According to ωB97X-D3(BJ), the product complex of the vapor-phase ligand redistribution MoOCl3 + Zn(C2H5)2 → MoO(C2H5)Cl2 + Zn(C2H5)Cl (doublet spin state) has a Zn-Cl distance (bond that the reaction forms) of 2.29 Å and a Zn-Cl Mayer bond order (bond that the reaction forms) of 0.54.